Crystal & System & Functional & Remark & Result \\
\hline
N on O's site near the interface of amorphous SiO2 on amorphous InGaZnO4 & 3.0 Å into the amorphous InGaZnO4 from interface 1 & HISS & one site in one model; shallow levels aren't counted; includes a wider rearrangement of the stack; its depth differs with its charge & preferred charge state for a Fermi level at the valence band top of amorphous InGaZnO4 7 e; equilibrium charge state at EF = EC in a-InGaZnO4 -1 e \\
N on O's site near the interface of amorphous Al2O3 on amorphous InGaZnO4 & 2.7 Å into the amorphous InGaZnO4 from interface 2 & HISS & one site in one model; shallow levels aren't counted; the defect moves or rebonds away from this site; includes a wider rearrangement of the stack; a more oxidized form may be more stable & preferred charge state for a Fermi level at the valence band top of amorphous InGaZnO4 5 e \\